Simulation summary

According to rev-vdW-DF2//r2SCAN+rVV10, the reaction HfCp(NMe2)3 → C11H22HfN3* + H* (by C-H scission; HfCp(NMe2)3 = (cyclopentadienyl)tris(dimethylamido)hafnium) at a full inhibitor layer of butanethiol (bound by BuSH → C4H9* + S* + ½ H2; 2.7 per nm²) on bare W(110) slab (1.48 nm² supercell) (remark: not checked against measurements; an unconfirmed saddle; the inhibitors move aside, over an unknown barrier) has a transition-state level, with the zero of energy at the separated reactants of 0.77 eV, an activation energy from the adsorbed state of 1.58 eV and a ΔETS = ETS(with inhibitor) − ETS(without inhibitor), best site on each surface of 3.44 eV.
According to ωB97M-V//r2SCAN+rVV10, the reaction O-[C3H9Si]* + HfI4 → O-HfI3* + [C3H9Si]I at a full inhibitor layer of (dimethylamino)trimethylsilane (bound by SiMe3(NMe2) + H* → SiC3H9* + C2H7N; 2.8 per nm²), less one molecule per cell, on non-crystalline SiO2 with 4.1 surface OH groups per square nanometer (1.45 nm² supercell) (remark: not checked against measurements; an unconfirmed saddle; one patch of a glass that a learned potential made; the slab has a lower form) has a transition-state level, with the zero of energy at the separated reactants of 1.18 eV and an activation energy from the adsorbed state of 2.15 eV.
According to r2SCAN+rVV10, the reaction N-H* + HfCp(NMe2)3 → N-Hf(C5H5)(NMe2)2* + HNMe2 (HfCp(NMe2)3 = (cyclopentadienyl)tris(dimethylamido)hafnium) at a full inhibitor layer of pivalic acid (bound by tBuCOOH + NH2* → C5H9O2* + NH3; 3.4 per nm²) on amorphous Si3N4 with surface densities of 4.3 NH2 and 4.3 NH per nm² (1.16 nm² supercell) (remark: not checked against measurements; from a constrained structure, not a true saddle; its edge-sharing tetrahedra may be unusually reactive; one patch of a glass that a learned potential made; the slab has a lower form) has a transition-state level, with the zero of energy at the separated reactants of 9.48 eV, an activation energy from the adsorbed state of 10.23 eV and a ΔETS = ETS(with inhibitor) − ETS(without inhibitor), best site on each surface of 9.96 eV.
At the rev-vdW-DF2//r2SCAN+rVV10 level, the reaction Ti(NMe2)4 → Ti(NMe2)3* + NMe2* (Ti(NMe2)4 = tetrakis(dimethylamido)titanium) at a full inhibitor layer of aniline (bound by aniline → C6H6N* + ½ H2; 1.9 per nm²) on bare Ru(0001) slab (1.57 nm² supercell) (remark: not checked against measurements; from a constrained structure, not a true saddle) shows a transition-state level, with the zero of energy at the separated reactants of 0.69 eV, an activation energy from the adsorbed state of 1.51 eV and a ΔETS = ETS(with inhibitor) − ETS(without inhibitor), best site on each surface of 3.00 eV.
According to rev-vdW-DF2//r2SCAN+rVV10, the reaction O-[C4H12NSi]* + Mo(NtBu)2(NMe2)2 → O-Mo(NtBu)2(NMe2)* + [C4H12NSi]NMe2 (Mo(NtBu)2(NMe2)2 = bis(tert-butylimido)bis(dimethylamido)molybdenum) at a full inhibitor layer of bis(dimethylamino)dimethylsilane (bound by SiMe2(NMe2)2 + H* → SiC4H12N* + C2H7N; 1.8 per nm²) on non-crystalline Al2O3 with 7.2 surface OH groups per square nanometer (1.11 nm² supercell) (remark: not checked against measurements; a higher saddle may lie on the way; an unconfirmed saddle; one patch of a glass that a learned potential made; the slab has a lower form) has a transition-state level, with the zero of energy at the separated reactants of 2.91 eV.
At the optB88-vdW//r2SCAN+rVV10 level, the reaction Ru(tmm)(CO)3 → C7H5O3Ru* + H* (by C-H scission; Ru(tmm)(CO)3 = tricarbonyl(trimethylenemethane)ruthenium) at a full inhibitor layer of aniline (bound by aniline → C6H6N* + ½ H2; 2.0 per nm²), less one molecule per cell, on bare Co(0001) slab (1.47 nm² supercell) (remark: not checked against measurements; other bonds change too; the inhibitors move aside, over an unknown barrier; the top may be a constrained point on the way into the layer) shows a transition-state level, with the zero of energy at the separated reactants of -0.05 eV and a ΔETS = ETS(with inhibitor) − ETS(without inhibitor), best site on each surface of 1.91 eV.
According to r2SCAN+rVV10, the reaction [C2H5O]* + HfI4 → I* + [C2H5O]HfI3 at a full inhibitor layer of ethanol (bound by EtOH + OH* → C2H5O* + H2O; 5.9 per nm²) on amorphous HfO2 with 6.7 OH per nm² (1.19 nm² cell) (remark: not checked against measurements; from a constrained structure, not a true saddle; one patch of a glass that a learned potential made; the products lie above the transition state) has a transition-state level, with the zero of energy at the separated reactants of -0.35 eV.
According to PBE0-D3(BJ) on r2SCAN+rVV10 geometries, the reaction Si-Si + H2 → Si-H + H-Si of one molecule with one Si-Si bond in Si40C44H60 model of a-SiC:H at 42 at% H (at one 2.49 Å bond picked for a low product, with the attacked Si bonded to 3 C and 1 Si, and the leaving Si to 1 H, 2 C and 1 Si at angles of 96°, 107° and 119° to the bond) (remark: barely checked against measurements; the glass is a bond-switching model; other bonds change too; probably about 0.2 eV too low, to judge by coupled cluster on molecules) has a relative TS energy ΔETS (w.r.t. the gas-phase reactant and guest-free glass) of 1.90 eV and an activation energy relative to the molecule's lowest-energy state next to the bond of 0.94 eV.
At the r2SCAN+rVV10 level, the reaction Mo(CO)6 → Mo(CO)5* + CO* at a full inhibitor layer of (dimethylamino)trimethylsilane (bound by SiMe3(NMe2) → SiC5H14N* + ½ H2; 2.0 per nm²) on bare Mo(110) (1.54 nm² cell) (remark: not checked against measurements; from a constrained structure, not a true saddle; the inhibitors move aside, over an unknown barrier; the top may be a constrained point on the way into the layer) shows a transition-state level, with the zero of energy at the separated reactants of 0.28 eV and a ΔETS = ETS(with inhibitor) − ETS(without inhibitor), best site on each surface of 5.59 eV.
At the r2SCAN+rVV10 level, the reaction [C2H3O2]* + Hf(NMe2)4 → NMe2* + [C2H3O2]Hf(NMe2)3* (Hf(NMe2)4 = tetrakis(dimethylamido)hafnium) at a full inhibitor layer of acetic acid (bound by AcOH → C2H3O2* + ½ H2; 6.7 per nm²), less one molecule per cell, on bare Cu(111) slab (1.48 nm² supercell) (remark: not checked against measurements; the top may be a constrained point on the way into the layer) shows a transition-state level, with the zero of energy at the separated reactants of -0.32 eV.
According to ωB97M-V//r2SCAN+rVV10 with a CCSD(T) cluster correction, the reaction Cl* + GeH4 → H* + GeH3Cl on Cl-passivated Si(100)-2×1 with each dimer atom bonded to one Cl (1.18 nm² supercell) (remark: r2SCAN+rVV10 missed its lab check on barriers) has a transition-state level, with the zero of energy at the separated reactants of 1.64 eV.
At the optB88-vdW//r2SCAN+rVV10 level, the reaction [CH3O]* + Ru(PhEt)(Et-chd) → [CH3O]Ru(PhEt)* + Et-chd (Ru(PhEt)(Et-chd) = (1-ethyl-1,4-cyclohexadiene)(ethylbenzene)ruthenium) at a full inhibitor layer of trimethoxy(propyl)silane (bound by Si(nPr)(OMe)3 → SiC5H13O2* + CH3O*; 1.7 per nm²) on bare (100) face of TiN (1.78 nm² supercell) (remark: not checked against measurements; a spectator ligand has slipped on or left its metal; from a constrained structure, not a true saddle) shows a transition-state level, with the zero of energy at the separated reactants of 1.54 eV.